r2SCAN meta-GGA gives BaLaIr2Ge2 [P4mm] an energy of formation of -0.7 eV per atom.

GGA-PBEsol gives AlAgTe2 [No. 84] an energy of formation of -0.2 eV per atom.

r2SCAN meta-GGA predicts that ScHg2CuTe4 [No. 8] has an energy of formation of -0.5 eV per atom.

r2SCAN+rVV10 predicts that HgSiF6 [No. 148] has an energy of formation of -2.8 eV per atom.

PET-OMAD-S (machine-learned potential) predicts that NbWMo4 [Cmm2] has an energy of formation of 0.0 eV per atom.

GGA-PBEsol gives Ba3Se2Te [No. 164] an energy of formation of -2.0 eV per atom.

GGA-PBEsol gives Ca2SrP2 [No. 164] an energy of formation of -1.2 eV per atom.

r2SCAN meta-GGA predicts that Ir3Cu [No. 65] has an energy of formation of 0.1 eV per atom.